DFT results

Compound; Space group; System; Method; Remark; Result
HgI2; Cmc21; P = 1 GPa; HSE06+D3; -; lowest zone-centre optic mode frequency (negative when imaginary) 10.20 cm⁻¹
AgCu2Sn; I-4m2; -; GGA-PBEsol; -; "DOS near E_F (about ±0.2 eV) 0.275 states/eV per atom; mean carrier speed at the Fermi energy 9.472 10⁵ m/s; arithmetic mean of the Voigt and Reuss shear moduli 21.28 GPa; E_Hill 60.19 GPa; second-order elastic constant C11 131.2 GPa; second-order elastic constant C12 122.5 GPa"
Cs8AsPI2; C2/m; -; mBEEF; doubtful: the gap is so narrow that the bands may be inverted; electron effective mass m* 0.29 m_e
MgHg2S3; P3m1; -; PET-OMAD-S (machine-learned potential); -; compression modulus 58 GPa
Pt2Cu2AsPS4; Cm; P = 8 GPa; MACE-MPA-0 (machine-learned potential); -; cell volume per atom 16 Å³ per atom
CsMg4PAs2; P4/mmm; -; MACE-MPA-0 (machine-learned potential); without LO-TO splitting; maximum zone-center phonon frequency (no LO-TO splitting) 278 cm⁻¹
Au6LiAg; Cmmm; under uniaxial strain of +1.5% in the [010] direction; r²SCAN; -; cell volume per atom 17 Å³ per atom
OsPt2; P-3m1; -; GGA-PBEsol; -; cell volume per atom 15 Å³ per atom
GaSnSb; P-3m1; -; r²SCAN; -; "unit cell dimension a 4.463 angstrom; c 10.89 angstrom; ρ_calc 5.486 g/cm3; avg. NN distance r_NN 2.653 angstrom; minimum first-shell distance around Sb 2.721 angstrom; longest Sb–X distance (X = first-shell neighbor) 2.826 angstrom"
Ca2HfZrP4; P2/m; -; HISS; -; cell volume per atom 21 Å³ per atom
Cd2HgZnS4; R3m; -; HSE; doubtful: it includes the strain energy of another functional's geometry; enthalpy of formation -0.6 eV per atom
Hf2VCN2; Cm; in the Nb2VCN2 lattice; r²SCAN; -; calculated E_gap 0.0 eV
IrIn2; C2/m; +4.5% (001) biaxial strain, out-of-plane dimension fixed; MACE-MPA-0 (machine-learned potential); without LO-TO splitting; maximum zone-center phonon frequency (no LO-TO splitting) 136 cm⁻¹
GaBNP; P3m1; biaxially strained by -1.2% in the (0001) plane; PET-OMat-S (machine-learned potential); -; "average κ_L at 300 K 123.8 W m⁻¹ K⁻¹; phonon thermal conductivity κ_ph in the plane normal to c at 300 K 146.4 W m⁻¹ K⁻¹; κ_ph ∥ c at 300 K 78.44 W m⁻¹ K⁻¹; isotopically pure lattice thermal conductivity κ_pure at 300 K, averaged over x, y and z 132.4 W m⁻¹ K⁻¹"
Ga3Al; Pm-3m; -; rSCAN; -; cell volume per atom 17 Å³ per atom
CGeSi6; Cm; -; r²SCAN; -; enthalpy of formation 0.1 eV per atom